Compound; Symmetry; System; experiment; Theory; Remark; Result
Ta3WSiTe4; C2/m; -; -; r2SCAN+rVV10; -; mean atomic volume 25.9 A^3/atom
cubic ScW7; Im-3m; -; -; r²SCAN; -; "density-of-states ratio g(EF)/⟨g(E)⟩ (average taken on the fuller side) 0.63; electronic density of states (DOS) averaged over the fuller side 0.98 per eV per atom"
monoclinic Ca2BC2N2(CN); Cm; -; -; r²SCAN; -; "crystal density 1.99 g/cm³; energy above the lowest-energy combination of other phases 541 meV atom⁻¹; cohesive energy 5.65 eV/atom"
CaZnO2; R-3m; -; -; HSE; -; calculated E_gap 4.47 eV
tetragonal Rb2MgCdF6; P4/mmm; -; -; HSE; -; calculated lowest direct bandgap 7.50 eV
rhombohedral Ni6Al3Si; R3m; -; -; r²SCAN; -; calculated E_gap 0.00 eV
rhombohedral YMo(BO3)2; R-3; -; -; r2SCAN+U; -; net magnetization per magnetic atom after relaxation of the spin directions 0.00 μB
tetragonal NaLaVO4; I4mm; -; -; r2SCAN+U; -; magnetization M 0.00 μB/atom
cubic perovskite CsCaBr3; Pm-3m; -; -; r2SCAN+rVV10; -; formation enthalpy -2.25 eV/atom
NASICON-type MnTi4(PO4)6; -; -; density 3.083 g/cm³ (single crystal, calculated from X-ray cell, X-ray diffraction); r2SCAN+U; -; "crystal density 3.04 g/cm³; energy above the lowest-energy combination of other phases -13 meV atom⁻¹"
cubic Rb2AuRhBr6; Fm-3m; -; -; HSEsol; -; calculated E_gap 0.43 eV
Be3Ti5Ta2N9; R3m; -; -; GGA-PBE; -; formation enthalpy -1.40 eV/atom
hexagonal TaCo3Si2; P6/mmm; -; -; r²SCAN; the magnetic order is undecided; "largest site-resolved magnetic moment 0.32 μB; net magnetization 0.00 T; magnitude of the spin polarization at the Fermi level 0.0 %; energetic preference for ferromagnetism over the lowest-lying alternative ordering -2 meV per magnetic atom"
monoclinic BaCuF5; C2/c; -; -; r²SCAN; -; formation enthalpy -2.78 eV/atom
tetragonal RhPd2Be2; I4/mmm; -; -; r²SCAN; -; "energy above the lowest-energy combination of other phases 13 meV atom⁻¹; D(EF) 0.50 per eV per atom"
CaAg2; Imma; -; -; r²SCAN; -; "crystal density 6.15 g/cm³; energy above the lowest-energy combination of other phases -27 meV atom⁻¹; cohesive energy 2.89 eV/atom; D(EF) 0.36 per eV per atom"
cubic K3Pb13; Fm-3; -; -; r²SCAN; -; calculated E_gap 0.00 eV
ZB indium(III) phosphide; -; -; band gap 1.35 eV (sphalerite, at Γ); HSE; -; calculated lowest direct bandgap 1.35 eV
MgCN2; R-3m; compare: mixture; -; PBE against the same mixture; -; ΔE_PBE vs. competing-phase mixture -257 meV atom⁻¹
hexagonal SiP2O7 (silicon pyrophosphate); P63/m; -; -; DD-r2SCANH; -; calculated E_gap 10.87 eV
tetragonal HoPt4; I4/m; -; -; r²SCAN; -; formation enthalpy -0.74 eV/atom
tetragonal CdIn2S4 (cadmium indium sulfide); I-4; -; -; r2SCAN+rVV10; -; formation enthalpy -0.76 eV/atom
Ti7N3; R-3m; -; -; r²SCAN; -; "crystal density 4.86 g/cm³; energy above the lowest-energy combination of other phases 47 meV atom⁻¹; cohesive energy 5.98 eV/atom; D(EF) 0.84 per eV per atom"
cubic AgO (silver monoxide); Pm-3m; -; AgO (P21/c): density 7.5 g/cm³ (298 K); GGA-PBE; -; "crystal density 7.51 g/cm³; energy above the lowest-energy combination of other phases 272 meV atom⁻¹; cohesive energy 2.65 eV/atom; D(EF) 0.66 per eV per atom"